According to r²SCAN, zinc-site bismuth (Bi_Zn) in B4 ZnO (net charge +1 e) has a Bi off-site displacement Δr of 0.00 Å.